K2Zr(IO3)6 (R-3, rhombohedral)
functional: r2SCAN
m_e*: 2.40 m_0

tetragonal Nd2MoO6 (I4_1/acd, tetragonal)
functional: r2SCAN
m_e*: 4.00 m_0

La3EuO4Cl4 (Pmm2, orthorhombic)
functional: r2SCAN
m_e*: 8.30 m_0

K2AuTaS4 (Fddd, orthorhombic)
functional: r²SCAN+rVV10
m_e*: 1.20 m_0